Simulation summary

crystal & method & shortest distance across [Å] & interface dipole [eV] \\
\hline
TaN(10-11) [P-62m]/HfO2(100) [P42/nmc] & r2SCAN+rVV10 & 1.90 & 1.27 \\